Computed values

* Ag₈LaTe₆ (R-3), In(Ag) center (7-fold site), 1 in 16: DFT-r2SCAN substitution energy -0.79 eV
* AlZnCa (C2/m), neutral Zn(Al) center, 36-atom cell, from the pure elements: DFT-r2SCAN E_form 0.10 eV
* Ga₃In₂P₅ (I-4m2), neutral V(Ga) center (site 2 of 2), 30-atom cell: DFT (LDA) (remark: doubtful) net spin magnetization integrated over the cell 0.343 μB, largest single-site spin moment (m_max) 0.070 μB
* Sn₁₆Au₂PdAg (P2): MS2 (remark: doubtful: it includes the strain energy of another functional's geometry) PdAuSn₈–AgAuSn₈ mixing energy (P2/c endmembers as reference) -0.463 meV per atom